Calculated properties

Task: estimate the PBEsol on HSE06 geometries result for a silver dopant on a gallium site in gallium nitride (charge 0, spin 1, about Cs symmetry, nucleus: Ga with 4 N at 1.93 to 1.95 Å, 1.93 Å from the atom with the most spin, mean of 2 alike) (remark: the isotropic part lacks core polarization).
Answer: isotropic hyperfine parameter a(⁶⁹Ga) -25.6 MHz and Ga-69 dipolar hyperfine constant A_dip (A∥ = A_iso + 2A_dip) -0.83 MHz

Q: What does RPBE on r²SCAN geometries give for Mg migration by the vacancy mechanism in RuTi in Pm-3m (on Ti's site, paired with a vacancy of Ti) (remark: not checked against measurements; an upper bound; activation energies built on it missed their lab check)?
A: The barrier to long-range 3D migration is 2.42 eV and the E_saddle,max (solute hops) − E_min (solute–vacancy pair) is 1.95 eV.

Task: estimate the DD-PBE0 on HSE06 geometries result for an osmium dopant on a zirconium site in monoclinic zirconia in P2₁/c (charge 0, spin 1, about C1 symmetry, nucleus: Os with 6 O at 1.92 to 2.15 Å, part of the defect and with the most spin) (remark: transition-metal guests' couplings missed their lab check; the orbital term is left out, and may be large; the isotropic part lacks core polarization).
Answer: Os-189 anisotropic HFCC b (A∥ = a + 2b) 47.5 MHz

Q: What does r²SCAN+rVV10//rev-vdW-DF2 give for CH₃CCH* on Al/Cu-terminated η2-CuAl(001), Miller indices in the b < c < a setting (remark: the same calculation in rev-vdW-DF2 missed its lab check on binding energies)?
A: The G_ads (harmonic), 10 Pa, 200 °C is -0.66 eV, the G_ads (harmonic), 10 Pa, 300 °C is -0.40 eV and the G_ads (harmonic), 10 Pa, 400 °C is -0.15 eV.

Q: What does r²SCAN on r²SCAN+rVV10 geometries give for a C atom (in C3H10AlN2O; bonded to H, O and 2 C) of the adsorbed product of the step N-AlMe(OiPr)* + N2H4 → N-Al(OiPr)(NHNH2)* + CH4 (earlier: AlMe2(OiPr) monomer binds at N-H and loses Me as CH4) on AlN(101̄0) slab with each top Al terminated by a single NH₂ and each top N by a single H (1.08 nm⁻² coverage) (remark: the product may have lower forms)?
A: The atoms-in-molecules (AIM) charge on C in the ground state is 0.62 e, the Bader charge of C with the core hole (hole charge included) is -0.52 e and the Bader electron gain ΔN of the adsorbate in response to core ionization (overestimates the transferred charge) is 0.11.

Q: What does DD-PBE0 on HSE06 geometries give for an iridium dopant on an aluminum site in alpha-alumina (charge -1, spin 1/2, about C1 symmetry, nucleus: O with 3 Al at 1.82 to 2.01 Å and 1 Ir at 2.08 Å, 2.08 Å from the atom with the most spin)?
A: The a_iso(¹⁷O) is -9.37 MHz, the ¹⁷O anisotropic HFCC A_aniso (A∥ = A_iso + 2A_aniso) is -1.84 MHz, the ¹⁷O quadrupole coupling constant is 2.99 MHz and the integrated spin magnetization in the atom's Voronoi volume is 0.006 electrons.

Task: estimate the r²SCAN+rVV10 result for the reaction O-H* + SiH(NMe2)3 → O-SiH(NMe2)2* + HNMe2 (first ligand exchange) on hydroxylated m-HfO₂(1̄11) surface with 2.3 nm⁻² terminal and 2.3 nm⁻² bridging OH (simulation cell of area 1.31 nm²) (remark: other bonds change too).
Answer: product bond length r(Si–O) for the newly formed bond 1.84 Å

Task: estimate the detailed balance with unit sticking on r²SCAN+rVV10//rev-vdW-DF2 result for N(CH3)3 adsorbed on Al-terminated NiAl(100) (remark: the same calculation in rev-vdW-DF2 missed its lab check on binding energies).
Answer: log10(kd/s⁻¹) for desorption at 200 °C 4.3, log10(kd/s⁻¹) for desorption at 300 °C 6.4 and log10(kd/s⁻¹) for desorption at 400 °C 7.9

Task: estimate the r²SCAN-D4/SMD//B3LYP-D4 result for the aqueous oxidation of the Si-As bond of SiH2(OH)-AsH2 (a cluster model of arsenic-doped silicon) by H2SO5 (3 additional explicit water molecules, 1 M preassociated etchant, stepwise oxidation) (remark: this method missed its lab check; B3LYP-D4 and ωB97M-V disagree, so the saddle may be misplaced).
Answer: ΔG‡ at 25 °C (maximum rise in G from the reactants or any prior minimum) 40.1 kJ/mol and log10 of the Eyring rate constant per bond (s⁻¹) at 25 °C and 1 M preassociated etchant 5.8

Task: estimate the r²SCAN+rVV10 result for a Ga atom (bonded to 3 C, and to 3 W of the surface) of intact adsorbed GaMe3 on clean (110) surface of tungsten (0.88 nm⁻² coverage) (remark: at best metastable, as a reacted form is lower).
Answer: Ga-C bond length (min) 1.98 Å, distance from Ga to its farthest bonded C neighbor 2.12 Å, length of the shortest bond from gallium to surface tungsten 2.72 Å, max. Ga-W bond length (adsorbate-substrate) 2.75 Å and height above the topmost non-hydrogen atom of the adsorbate-free surface 2.2 Å

Q: What does r²SCAN-D4//ωB97X-D3(BJ) give for the gas-phase ion-pair formation e⁻ + SbH(tBu)2 → SbH(tBu)⁻ + tBu⁺ + e⁻ (remark: not checked against measurements)?
A: The Eth (thermochemical, 0 K) is 7.33 eV.

Q: What does rev-vdW-DF2 give for SiBr₄(ads) → SiBr₃(ads) + Br(ads) on Mo₃Si(110) (Si termination, Si precoverage 11.8 nm⁻²) (A = 1.35 nm²) (remark: the saddle is mainly another motion than the bond's breaking)?
A: The Si–Br distance in the transition state, breaking bond is 2.28 Å, the modulus of the imaginary harmonic frequency of the transition structure on a rigid slab is 57 cm^-1, the transition-state net Bader charge of the adsorbate is -0.21 e and the ZPVE correction to the forward barrier height is -0.02 eV.

Task: estimate the r²SCAN ΔSCF on HSE06 geometries result for a Si atom (bonded to 4 O at 1.59 to 1.65 Å; 4.0 Å from the defect's centre; 2.2 Å into the amorphous SiO2 from the interface) at an O dangling bond (backed by one Si) (charge +1; 4.2 Å into the amorphous SiO2 from the interface) in a stack of (111)Si/SiO₂ structure (remark: atoms' shifts narrowly missed their lab check; one small model of the interface; atoms move off their sites; the defect has rebonded away from its first site; a final state kept from drawing electrons into an empty level; the frozen core made Si's shifts 12% too large in test molecules; includes this model's interface dipole; not converged with the cell's size).
Answer: silicon 2p core-electron binding energy relative to its average inside the Si with the defect absent 4.08 eV

Q: What does harmonic transition-state theory on rev-vdW-DF2 give for CCHCHCHC* → CCHCHCC* + H* on Al/Ru-terminated RuAl(110) (remark: this method missed its lab check on barriers)?
A: The log₁₀ of the forward rate constant kf (s⁻¹) at 200 °C is 1.2, the log₁₀ of the forward rate constant kf (s⁻¹) at 300 °C is 3.3, the log₁₀ of the forward rate constant kf (s⁻¹) at 400 °C is 4.8 and the log10 of the reverse rate coefficient in s⁻¹ per surface site at 300 °C, for unit coverages of the reacting species is 5.0.

Task: estimate the r²SCAN+rVV10 result for barium-doped Hf₀.₅Zr₀.₅O₂ in the polar Pca2_1 phase, Ba on 6.25% of cation sites with compensating V_O on 3.12% of O sites (Hf₁₅Zr₁₅Ba₂O₆₂ SQS supercell, one configuration, matched to the polar phase's (111) plane at +2% biaxial strain, own lowest-energy orientation) (remark: the best-oriented polar phase is strongly distorted).
Answer: V per cation 34.64 Å³, mean polar displacement of the anions from their fluorite sites 0.208 Å and average in-plane normal stress, (σ1 + σ2)/2, tension positive 3.0 GPa

Q: What does RPBE on rescaled r²SCAN geometries give for one Cl atom captured by the N monovacancy in tetragonal Ti₂CN in I4₁/amd (Cl adjacent to 6 Ti, 8 C, 4 N (vacancy creation included, Cl₂(g) reservoir, removed N to the pure element)) (remark: not checked against measurements)?
A: The E_sol (no ZPE) is 3.13 eV and the E_sol incl. r2SCAN ZPE is 3.18 eV.

Task: estimate the r2SCAN result for an O atom (bonded to 1 In and 3 Ga at 1.88 to 2.39 Å) in amorphous In-Ga oxide (In:Ga = 1:2) (defect-free, quenched sample 3) (remark: such values missed their lab check; a learned potential made the glass).
Answer: C_Q (e²qQ/h) of ¹⁷O 2.62 MHz and asymmetry ηQ of the quadrupole coupling tensor 0.52

Q: What does RPBE on rescaled PBEsol geometries give for the (11 1̄ 1) face of cubic platinum in Fm3̄m (off-cut from (100), not reconstructed) (remark: not checked against measurements)?
A: The vacuum work function is 5.5 eV.

Q: What does r2SCAN give for hexagonal AuSn in P6₃/mmc (NiAs-type phase, under pure shear stress on (101̄0) along [1̄21̄0]) (remark: past the first instability in r2SCAN)?
A: The shortest Au–Sn bond length at peak stress among bonds present in the unstrained crystal is 2.84 Å, the maximum Au–Sn bond length at peak stress (bonds as defined in the unstrained crystal) is 3.05 Å, the minimum Au–Au distance at maximum stress among atoms that are neighbors in the unstrained crystal is 2.79 Å and the length of the longest original Au–Au bond at the stress maximum is 2.79 Å.

Q: What does PBE0-D3(BJ) on r²SCAN+rVV10 geometries give for one Cl2 molecule in GeS₂ with an amorphous structure (at the minimum-energy site of one simulation cell, centre 3.49 Å from the closest atom of the guest-free glass, closest contact Cl···S = 2.54 Å) (remark: not checked against measurements; a learned potential made the glass; for the intact gas, which may also react with the glass)?
A: The gas insertion energy E_ins (w.r.t. the free gas, negative for binding) is -0.57 eV.

Q: What does harmonic transition-state theory on r²SCAN+rVV10//rev-vdW-DF2 give for the reaction MoCp2Cl2* → Mo(cyclo[CCHCHCHCH])CpCl2* + H* on Mo(110) precovered with 9.1 NH per nm² (A = 1.75 nm²) (remark: the same calculation in rev-vdW-DF2 missed its lab check on clean surfaces' barriers; the layer rearranges into a higher form than its reference, and a lower one may exist; an adsorbed state may be short-lived; the layer has a lower arrangement that the search missed; the barrier may be too low, as DFT didn't follow the whole path; may be too fast, as any rise to the separated fragments isn't counted)?
A: The log₁₀ of the forward rate constant kf (s⁻¹) at 200 °C is 10.3, the log₁₀ of the forward rate constant kf (s⁻¹) at 300 °C is 10.6 and the log₁₀ of the forward rate constant kf (s⁻¹) at 400 °C is 10.7.

Q: What does PBEsol on r²SCAN geometries give for Mg interstitial in a-Ta₃N₅ (net charge +2, Fermi energy at midgap, cell average over ground-state sites) (remark: not checked against measurements; a learned potential made the glass; the glass settled further in some cells)?
A: The solution energy relative to bulk Mg is -3.40 eV and the solution energy relative to a free Mg atom is -5.11 eV.

Q: What does r²SCAN-D4/SMD//B3LYP-D4 give for the aqueous reaction HF + SiF3(C(SiH3)3) → SiF4 + SiH3(CH(SiH3)2) (non-ionized species at 1 mol·L⁻¹ in pure water, solvent not modeled explicitly) (remark: checked against only a few measurements; the continuum hydrates HF too weakly)?
A: The free-energy change ΔG from reactants to products at 25 °C is -102.6 kJ/mol.

Task: estimate the DD-r²SCAN result for a defect pair of a zinc dopant on a gallium site and a silicon dopant on a gallium site in beta-gallium oxide (minimum-energy configuration at every charge state) (remark: not checked against measurements).
Answer: relaxation volume ΔV_rel of the +1 charge state, Fermi energy at the valence band edge -0.4 Å³ and ΔV_rel (q = +1, EF = EC) 6.8 Å³

Task: estimate the optB88-vdW//rev-vdW-DF2 result for the reaction HCOOH* → HCOO* + H* on Ru(0001) precovered with 1.3 hfac per nm² (1.59 nm² cell, hfac: hexafluoroacetylacetonate) (remark: the same calculation in rev-vdW-DF2 missed its lab check on clean surfaces' barriers).
Answer: reverse activation barrier from the separately adsorbed products 1.43 eV

Task: estimate the HISS result for a defect pair of interstitial hydrogen and a carbon vacancy defect in 4H-silicon carbide (h configuration on the C sublattice, M(q = +2) = 1 μ_B, M(q = +1) = 0 μ_B, with the q = +1 state metastable) (remark: one charge is never the lowest (negative U); this method missed its lab check).
Answer: transition level ε(2+/+) measured from the VBM 1.16 eV and transition level ε(2+/+) measured down from the CBM 2.52 eV

Q: What does optB88-vdW on rev-vdW-DF2 geometries give for an ordered monolayer of the thiol C7H8S (R-SH → RS* + H*, R = benzyl, H* on a surface anion) on clean (001) surface of monoclinic WO₃ (Γ = 3.69 molecules nm⁻², 2/cell) (remark: not checked against measurements; protons moved, so the layer isn't quite the equation's product)?
A: The per-molecule reaction energy ΔEr (from the uncoated surface and gaseous reactant, ΔEr < 0 favorable) is -1.59 eV.

Task: estimate the HSE06 + transition-state theory with a kT/h prefactor result for a dangling bond of Si3≡Si• type near the Si(001)/Al₂O₃ interface (0.5 Å into the Si from interface 2, the lower (001) face of Si against Al2O3, total charge 0, reaction: Si-H + H2O → Si-OH + H2) (remark: one path at one site in one model; not checked against measurements).
Answer: log10 of the ZPE-corrected reverse rate constant in s⁻¹ at 125 °C -14.1 and log10 of the ZPE-corrected reverse rate constant in s⁻¹ at 400 °C -2.8

Task: estimate the HSE06-D3(BJ)//r²SCAN+rVV10 result for the reaction O-BH2* + NH3 → O-BH(NH2)* + H2 (co-reactant's ligand exchange; following O-H* + BH3 → O-BH2* + H2; the grafted B is bonded to one O of the surface) on low-cristobalite SiO₂(101) carrying 4.9 single (Q³) SiOH groups per 100 Å² (simulation cell of area 1.63 nm²) (remark: r2SCAN+rVV10 missed its lab check on barriers).
Answer: ΔE‡ relative to the adsorbed reactants 1.17 eV, TS energy relative to isolated reactants -0.22 eV and reverse barrier from the adsorbed products 1.13 eV

Task: estimate the r²SCAN+rVV10 result for an O dangling bond (backed by one Si) near the interface of SiO₂ on pseudomorphically strained Si₀.₅Ge₀.₅(001) lattice-matched to Si (5.3 Å into the amorphous SiO2 from interface 1, total charge 0, reaction: O-H + H′2 → O-H′ + HH′) (remark: one path at one site in one model; the reactants have a lower arrangement; the same calculation in HSE06 missed its lab check).
Answer: energy barrier from the initial state to the transition state 2.74 eV

Q: What does r²SCAN+rVV10 give for the reaction N-SiH(NMe2)2* + NH3 + NH3 → N-SiH(NH2)(NMe2)* + HNMe2 + NH3 (co-reactant's ligand exchange; following N-H* + SiH(NMe2)3 → N-SiH(NMe2)2* + HNMe2; the grafted Si is bonded to one NH of the surface) on β-Si₃N₄(0001) with NH₂ at 6.0 × 10¹⁴ cm⁻² and NH at 6.0 × 10¹⁴ cm⁻² (simulation cell of area 1.50 nm²) (remark: this method missed its lab check on barriers)?
A: The ΔE‡ relative to the adsorbed reactants is 1.49 eV, the TS energy relative to isolated reactants is 0.77 eV and the reverse barrier from the adsorbed products is 1.27 eV.

Task: estimate the r²SCAN+rVV10//rev-vdW-DF2 result for CF adsorbed on the Rh (100) facet (remark: the same calculation in rev-vdW-DF2 missed its lab check).
Answer: E_form (ref. CH₄(g), HF(g), H₂(g)) 0.92 eV